Simulation summary

- Si(110) with each topmost Si atom capped by a single H, band of the symmetric Hf-Cl stretch of Cl bonded to Hf (one mode per cell) at the reacting site after the step Si-H* + HfCl4 → Si-HfCl3* + HCl, 1.3 nm² supercell: rev-vdW-DF2 (remark: not checked against measurements; the product may have lower forms) infrared intensity (per cell, field normal to the surface) 12 km/mol
- α-cristobalite SiO2(101) with 4.9 NH2 per nm², band of the antisymmetric N-H stretch of NH2 bonded to Si (4 modes per cell) at the reacting site after the step N-H* + HfCl4 → N-HfCl3* + HCl, 1.6 nm² cell: rev-vdW-DF2 (remark: not checked against measurements; one of several forms of this termination; the product may have lower forms) infrared intensity (per cell, field normal to the surface) 13 km/mol